DFT results

tetragonal (P42/nmc) Hf0.5Zr0.5O2 co-doped with Al on 3.12% and Y on 3.12% of the cation sites, with compensating vacancies on 1.56% of the O sites, zero external stress, random alloy modelled by one Hf15Zr15AlYO63 SQS / LDA (remark: the same calculation in r2SCAN+rVV10 missed its lab check) / E − E_Pca2_1 0.7 meV per formula unit
ZrO2 + 6.25 at.% La + 6.25 at.% Ta (cation basis), orthorhombic Pbca, antipolar, zero external stress, random alloy modelled by one Zr28La2Ta2O64 SQS / HSE06 on r2SCAN+rVV10 geometries (remark: not checked against measurements) / E − E_Pca2_1 -7.4 meV per formula unit
monoclinic (P21/c) ZrO2 with La on 6.25% of the cation sites and compensating vacancies on 1.56% of the O sites, with the dopants filling adjacent cation planes in turn, normal to the polar phase's c axis, stress-free, Zr30La2O63 cell / LDA (remark: not checked against measurements) / E − E_Pca2_1 -11.1 meV per formula unit
antipolar orthorhombic (Pbca) HfO2 with Zn on 9.38% of the cation sites and compensating vacancies on 4.69% of the O sites, stress-free, one quasi-random Hf29Zn3O61 cell / r2SCAN+rVV10 (remark: not checked against measurements) / E − E_Pca2_1 -10.1 meV per formula unit
O-deficient, N-doped monoclinic HfO2 (P21/c), 3.12% of anion sites holding N and 1.56% of O sites empty for charge neutrality, Hf32O61N2 supercell, zero stress / r2SCAN+rVV10 (remark: not checked against measurements) / E − E_Pca2_1 -53.0 meV per formula unit
Mn-doped monoclinic Hf0.5Zr0.5O2 (P21/c) with Mn on 6.25% of cation sites and charge-compensating vacancies on 3.12% of O sites, zero external stress, random alloy modelled by one Hf15Zr15Mn2O62 SQS / LDA (remark: not checked against measurements) / E − E_Pca2_1 -40.9 meV per formula unit
monoclinic (P21/c) ZrO2 with Mn on 3.12% of the cation sites and compensating vacancies on 1.56% of the O sites, stress-free, one quasi-random Zr31MnO63 cell / r²SCAN (remark: not checked against measurements) / E − E_Pca2_1 -46.2 meV per formula unit
antipolar orthorhombic (Pbca) ZrO2 with La on 6.25% of the cation sites and Nb on 6.25% of the cation sites, stress-free, one quasi-random Zr28La2Nb2O64 cell / LDA (remark: not checked against measurements) / E − E_Pca2_1 -12.6 meV per formula unit
charge-compensated Mg-doped tetragonal Hf0.5Zr0.5O2 (P42/nmc) with Mg on 3.12% of cation sites and vacancies on 1.56% of O sites, zero external stress, random alloy modelled by one Zr16Hf15MgO63 SQS / GGA-PBEsol (remark: the same calculation in r2SCAN+rVV10 missed its lab check) / E − E_Pca2_1 35.4 meV per formula unit
monoclinic (P21/c) HfO2 with Mo on 12.5% of the cation sites and compensating vacancies on 6.25% of the cation sites, stress-free, one quasi-random Hf26Mo4O64 cell / r²SCAN (remark: not checked against measurements) / E − E_Pca2_1 -58.4 meV per formula unit
P21/c ZrO2 co-doped with 6.25% Y and 6.25% Sc on the cation sublattice, charge-compensated by vacancies on 3.12% of O sites, zero external stress, random alloy modelled by one Zr28Y2Sc2O62 SQS / LDA (remark: not checked against measurements; a more distorted form of the stress-free polar phase is lower) / E − E_Pca2_1 -28.5 meV per formula unit
monoclinic (P21/c) ZrO2 with Ba on 3.12% of the cation sites and compensating vacancies on 1.56% of the O sites, stress-free, one quasi-random Zr31BaO63 cell / r2SCAN+rVV10 (remark: not checked against measurements) / E − E_Pca2_1 -20.3 meV per formula unit
charge-compensated Zn-doped tetragonal ZrO2 (P42/nmc) with Zn on 6.25% of cation sites and vacancies on 3.12% of O sites, zero external stress, random alloy modelled by one Zr30Zn2O62 SQS / HSE06 on r2SCAN+rVV10 geometries (remark: the same calculation in r2SCAN+rVV10 missed its lab check) / E − E_Pca2_1 -10.5 meV per formula unit
tetragonal (P42/nmc) Hf0.5Zr0.5O2 with Ga on 12.5% of the cation sites and compensating vacancies on 3.12% of the O sites, stress-free, one quasi-random Hf14Zr14Ga4O62 cell / GGA-PBEsol (remark: the same calculation in r2SCAN+rVV10 missed its lab check; the tetragonal cell is distorted, and is tetragonal only on average) / E − E_Pca2_1 -31.7 meV per formula unit
antipolar orthorhombic (Pbca) ZrO2 with Bi on 6.25% of the cation sites and compensating vacancies on 1.56% of the O sites, stress-free, one quasi-random Zr30Bi2O63 cell / r²SCAN (remark: not checked against measurements) / E − E_Pca2_1 -3.4 meV per formula unit
charge-compensated Mn-doped tetragonal Hf0.5Zr0.5O2 (P42/nmc) with Mn on 3.12% of cation sites and vacancies on 1.56% of O sites, zero external stress, random alloy modelled by one Zr16Hf15MnO63 SQS / r2SCAN+rVV10 (remark: this method missed its lab check) / E − E_Pca2_1 39.6 meV per formula unit
cation-anion co-doped m-HfO2 (P21/c), Sc on 6.25% of cation sites, F on 3.12% of anion sites, zero external stress, random alloy modelled by one Hf30Sc2O62F2 SQS / r²SCAN (remark: not checked against measurements) / E − E_Pca2_1 -60.0 meV per formula unit
antipolar orthorhombic (Pbca) Hf0.5Zr0.5O2 with La on 3.12% of the cation sites, Al on 3.12% of the cation sites and compensating vacancies on 1.56% of the O sites, stress-free, one quasi-random Hf15Zr15LaAlO63 cell / GGA-PBEsol (remark: not checked against measurements) / E − E_Pca2_1 -16.0 meV per formula unit
Hf0.5Zr0.5O2, tetragonal, S.G. P42/nmc, cation sites 12.5% Sc and 12.5% Nb, zero external stress, random alloy modelled by one Hf12Zr12Sc4Nb4O64 SQS / LDA (remark: the same calculation in r2SCAN+rVV10 missed its lab check) / E − E_Pca2_1 30.5 meV per formula unit
tetragonal (P42/nmc) Hf0.5Zr0.5O2 with Er on 12.5% of the cation sites and compensating vacancies on 3.12% of the O sites, stress-free, one quasi-random Hf14Zr14Er4O62 cell / r²SCAN (remark: the same calculation in r2SCAN+rVV10 missed its lab check) / E − E_Pca2_1 -6.0 meV per formula unit
germanium-doped tetragonal-phase Hf0.5Zr0.5O2 (P42/nmc), doping level 9.38% of cation sites, zero external stress, random alloy modelled by one Zr15Hf14Ge3O64 SQS / GGA-PBEsol (remark: the same calculation in r2SCAN+rVV10 missed its lab check) / E − E_Pca2_1 -12.4 meV per formula unit
Nb-doped antipolar o-Hf0.5Zr0.5O2 (Pbca) with 12.5% Nb and 3.12% compensating vacancies, both as fractions of the cation sites, zero external stress, random alloy modelled by one Zr14Hf13Nb4O64 SQS / LDA (remark: not checked against measurements) / E − E_Pca2_1 -12.2 meV per formula unit
tetragonal (P42/nmc) HfO2 with Sc on 18.8% of the cation sites and compensating vacancies on 4.69% of the O sites, stress-free, one quasi-random Hf26Sc6O61 cell / LDA (remark: the same calculation in r2SCAN+rVV10 missed its lab check; the polar phase is strongly distorted; a more distorted form of the stress-free polar phase is lower; the tetragonal cell is distorted, and is tetragonal only on average; nearer to cubic than to tetragonal) / E − E_Pca2_1 -44.2 meV per formula unit
tetragonal (P42/nmc) ZrO2 with Zn on 3.12% of the cation sites and compensating vacancies on 1.56% of the O sites, stress-free, one quasi-random Zr31ZnO63 cell / r²SCAN (remark: the same calculation in r2SCAN+rVV10 missed its lab check) / E − E_Pca2_1 16.6 meV per formula unit